Calculations on CsFe2F7 (space group I4/mcm) with PBE+U yield an E_form of -2.8 eV atom⁻¹.

With DFT (PBEsol), we obtain for TiCo3O6 (space group R3) (remark: doubtful: it includes the strain energy of another functional's geometry) an E_form of -1.6 eV atom⁻¹.

Calculations on Pb2OFCl (space group Cmme) with DFT (PBE) yield an E_form of -1.6 eV atom⁻¹.

With DFT (PBE), we obtain for LaCo3As3 (space group P6_3/mmc) an E_form of -0.4 eV atom⁻¹.

With DFT (PBE), we obtain for K2NaNb3Se9 (space group P3m1) an E_form of -0.7 eV atom⁻¹.

Calculations on TiV2NbO8 (space group Pm) with PW91 (remark: doubtful: it includes the strain energy of another functional's geometry) yield an E_form of -2.7 eV atom⁻¹.

Calculations on MgTiO3 (space group C2/m) with DFT (PBE) (remark: doubtful: it includes the strain energy of another functional's geometry) yield an E_form of -2.9 eV atom⁻¹. When MgTiO3 (R-3) is measured, the formation enthalpy is -1572.6 kJ/mol (298.15 K, solution calorimetry).

Calculations on TiTa2Nb3N6 (space group Cm) with WC (remark: doubtful: it includes the strain energy of another functional's geometry) yield an E_form of -1.5 eV atom⁻¹.